First-principles data

Formula, Space group, System, Functional, Result, observed
K4BePAs, R3m, -, PET-MAD-S 1.6 (machine-learned potential), shear modulus (Hill average) 8.05 GPa; Young's modulus (Hill average) 21.18 GPa; elastic constant C11 33.16 GPa; elastic constant C12 12.70 GPa; elastic constant C13 8.72 GPa; elastic constant C33 46.95 GPa, -
rutile-type zirconia(100) slab, P4_2/mnm, 12.3 Å film, GGA-PBE, surface energy 1.0 J/m², ZrO2 (phase not stated): mean surface energy 0.6 J/m²